cubic GaSb by vdW-DF3-opt2 => TO phonon at Γ 213 cm⁻¹; vs experiment: zone-centre TO phonon 6.92 THz, or 231 cm⁻¹ (cubic)
CsCl-type CsBr [Pm-3m, cubic] by revTPSS => TO phonon at Γ 64.3 cm⁻¹; vs experiment: zone-centre TO phonon 73 cm⁻¹ (CsCl type, infrared reflectivity oscillator fit)
sylvite (KCl) by DFT-r2SCAN => TO phonon at Γ 145 cm⁻¹; vs experiment: zone-centre TO phonon 146 cm⁻¹
beta-MnS [F-43m] by optB88-vdW => TO phonon at Γ 290 cm⁻¹